MoO(HCl)(NH)Cl3 adsorbed on Mo/N-terminated β-Mo2N(001) by optB88-vdW//rev-vdW-DF2 (remark: the same calculation in rev-vdW-DF2 missed its lab check; some starts fell apart, so it may be short-lived) => formation energy referenced to solid Mo and gas-phase HCl, NH$_3$, H$_2$O and H$_2$ -5.76 eV
CCHCHCCHC adsorbed on the Ru(0001) surface precovered with 9.8 × 10^14 O atoms/cm², 1.02 nm² cell by rev-vdW-DF2 (remark: this method missed its lab check on clean surfaces) => formation energy (reference species: CH$_4$(g), H$_2$(g)) 7.61 eV, ΔΔE_ads vs. clean surface (positive = weaker binding) 2.36 eV
Si(CH3)(CHCH2) adsorbed on Cu(111) by rev-vdW-DF2 (remark: this method missed its lab check) => formation energy E$_f$ with respect to gaseous CH$_4$, SiH$_4$ and H$_2$ 2.20 eV
interstitial H near the a-SiO$_2$/a-InGaZnO$_4$ interface, 6.0 Å into the amorphous SiO2 from interface 2, bonded to 1 O at charge +1, bonded to 1 Si at charge -1, Fermi level at the VBM of amorphous InGaZnO4, against H2 molecules by DFT-r2SCAN (remark: one site in one model; its depth differs with its charge; not checked against measurements) => E^f (q = +1) -2.96 eV, E^f (q = -1) 4.55 eV